Ca_Au× in AuCaF4 (I4/mcm, no. 140) (24-site supercell, all Δμ = 0 relative to the elemental phases) was studied in HSE06 (remark: doubtful: it includes the strain energy of another functional's geometry), where its defect formation energy equals -9.90 eV.

NiPd4Fe4 (I4/mmm, no. 139) was studied in PET-OMat-S (machine-learned potential), where its elastic stiffness c44 equals 74.86 GPa, its polycrystalline Poisson's ratio ν (Hill average) equals 0.355, its polycrystalline P-wave velocity equals 4.810 km s⁻¹, its polycrystalline shear wave velocity equals 2.281 km s⁻¹ and its θ_D^el equals 320.8 K.